DFT results

CuHgReO4 in F-43m by r2SCAN -> density ρ 5.51 g/cc, signed distance to the hull of all other phases (positive above) 44 meV per atom, cohesive energy 4.51 eV/atom
Na2BeSnS4 in Pc by r2SCAN -> density ρ 2.75 g/cc, signed distance to the hull of all other phases (positive above) 51 meV per atom, cohesive energy 3.66 eV/atom
tin(II) bromide in I41/amd by r2SCAN+rVV10 -> density ρ 4.45 g/cc, signed distance to the hull of all other phases (positive above) 68 meV per atom, cohesive energy 2.91 eV/atom; vs experimental value: SnBr2 (Pnma): density 4.923 g/cm³, cohesive energy 2.71 eV per atom (heats of formation)
InAlSe2 in P-6m2 by r2SCAN -> density ρ 4.39 g/cc, cohesive energy 3.50 eV/atom
C40 NbSi2 in P6222 by r2SCAN -> density ρ 5.67 g/cc, cohesive energy 5.79 eV/atom, electronic density of states at the Fermi level N(EF) 0.34 per eV per atom; vs experimental value: density 5.65 g/cm³ (CrSi2 type, from lattice parameters)
BaReF6 in R-3m by r2SCAN -> density ρ 6.09 g/cc, cohesive energy 4.97 eV/atom
1T-Li2MnO2 by PBE -> density ρ 3.59 g/cc, signed distance to the hull of all other phases (positive above) 155 meV per atom, cohesive energy 4.27 eV/atom
K5AuP2 in P63/mmc by PBE -> density ρ 2.84 g/cc, signed distance to the hull of all other phases (positive above) -27 meV per atom, cohesive energy 2.19 eV/atom
beryllium aluminate in Fd-3m by PBE -> density ρ 3.60 g/cc, signed distance to the hull of all other phases (positive above) 54 meV per atom, cohesive energy 6.17 eV/atom; vs experimental value: BeAl2O4 (chrysoberyl, Pnma): density 3.75 g/cm³ (natural mineral, spread 0.10)
Zr3RhIr2Sn3 in P-62c by r2SCAN -> density ρ 10.81 g/cc, cohesive energy 6.02 eV/atom, electronic density of states at the Fermi level N(EF) 0.411 per eV per atom
Ba2SrAg3Sb3 in P6322 by r2SCAN+rVV10 -> density ρ 6.43 g/cc, signed distance to the hull of all other phases (positive above) 9 meV per atom, cohesive energy 3.60 eV/atom
Ru6IrB3 in P63mc by r2SCAN -> density ρ 12.09 g/cc, signed distance to the hull of all other phases (positive above) 101 meV per atom, cohesive energy 6.48 eV/atom, electronic density of states at the Fermi level N(EF) 0.73 per eV per atom